At the rVV10 level, a Pb-for-W substitution (site 2 of 2) in gamma-WO3 (1 out of 8) (remark: doubtful: it includes the strain energy of another functional's geometry) shows a substitutional energy of 9.5 eV.
At the PET-OMat-S (machine-learned potential) level, a Se-for-Cu substitution in chalcopyrite CuAlS2 (1 out of 8) shows a substitutional energy of 2.4 eV.
At the PET-MAD-S 1.6 (machine-learned potential) level, a La-for-Ca substitution in tetragonal CaSc2In3 (No. 123) (1 out of 4) shows a substitutional energy of -0.2 eV.
At the HSE level, a Bi-for-Nb substitution in orthorhombic NbPt2 (No. 71) (1 out of 9) shows a substitutional energy of 3.3 eV.